Computed values

crystal  space group  case  theory  result
Ba2Bi3  Immm  -  hybrid DFT (HSE06)  N(E) within ~0.2 eV of E_F 0.353 states/eV per atom
TaNbCo6  Fm-3m  +2% biaxial strain in the (110) plane  DFT-PBEsol  N(E) within ~0.2 eV of E_F 1.047 states/eV per atom; strain energy E_s 15.19 meV atom⁻¹; mean in-plane stress σ_∥ (positive = tensile) 10.14 GPa